Computed values

We ran RPA@r²SCAN on AgBS2 in C2/c and found that its ΔHf is -0.40 eV atom⁻¹.
We ran optB86b-vdW on Mg2Pt3Ta in P4/mmm, #123 (remark: doubtful: it includes the strain energy of another functional's geometry) and found that its ΔHf is -0.78 eV atom⁻¹.
We ran r2SCAN on Al4GaN2Sb3 in I-4m2, #119 and found that its ΔHf is -0.22 eV atom⁻¹.
We ran LDA on Al6HfRu3Ti2 in Imm2, #44 and found that its ΔHf is -0.55 eV atom⁻¹.
We ran r²SCAN+D3(BJ)-ATM on K3Po2Rb in P-4m2, #115 and found that its ΔHf is -1.09 eV atom⁻¹.
We ran TPSS on CSi5Sn2 in P-42m, #111 and found that its ΔHf is 0.38 eV atom⁻¹.
When Be2Ge2P3Sb in C2, #5 is calculated with PET-OMat-S (machine-learned potential), the ΔHf is -0.17 eV atom⁻¹.
When AsCsZn in P-6m2, #187 is calculated with PBEsol, the ΔHf is -0.42 eV atom⁻¹.
When Ag2Cl4Zn in I-42m, #121 is calculated with PBEsol, the ΔHf is -0.75 eV atom⁻¹.
We ran OFR2 on CaInPt2Ti in I-4m2, #119 and found that its ΔHf is -0.76 eV atom⁻¹.
When NiCuPb2 in P-3m1 is calculated with PET-OMat-S (machine-learned potential), the ΔHf is 0.12 eV atom⁻¹.
We ran PET-OMat-S (machine-learned potential) on Cu2S3Sn in Imm2, #44 and found that its ΔHf is -0.34 eV atom⁻¹. As measured, Cu2S3Sn (phase not stated) has a formation enthalpy of -242.6 kJ/mol (298 K, EMF).
When LiRhS2 in P-3m1, #164 is calculated with PET-OMAD-S (machine-learned potential), the ΔHf is -0.87 eV atom⁻¹.
We ran r2SCAN on Pt2SnSrTi in I-4m2, #119 and found that its ΔHf is -0.85 eV atom⁻¹.
When AuBa2In3 in Cm, #8 is calculated with r2SCAN, the ΔHf is -0.65 eV atom⁻¹.
When BrCl4INa2S in I4, #79 is calculated with PBEsol, the ΔHf is -0.89 eV atom⁻¹.
When AlAs3In4Sb2 in Imm2, #44 is calculated with r²SCAN+SOC (remark: doubtful: it includes the strain energy of another functional's geometry), the ΔHf is -0.33 eV atom⁻¹.
We ran AM05 on Be2Bi2LiNa in P-3m1, #164 and found that its ΔHf is -0.02 eV atom⁻¹.
When Al4BiNP2 in Pmm2, #25 is calculated with r2SCAN, the ΔHf is -0.43 eV atom⁻¹.
When AuCuHfZn in F-43m, #216 is calculated with r2SCAN, the ΔHf is -0.32 eV atom⁻¹.
When Hg3MgSeTe3 in R3m, #160 is calculated with HSE06, the ΔHf is -0.47 eV atom⁻¹.
When wurtzite GaAs in P63mc is calculated with PBEsol, the ΔHf is -0.31 eV atom⁻¹. Experimentally, GaAs (zincblende, F-43m) has a formation enthalpy of -74 kJ/mol.
When La2STe2 in R-3m, #166 is calculated with rVV10, the ΔHf is -1.64 eV atom⁻¹.
We ran LDA on Cd2MgSe6Zn3 in Cm, #8 (remark: doubtful: it includes the strain energy of another functional's geometry) and found that its ΔHf is -0.68 eV atom⁻¹.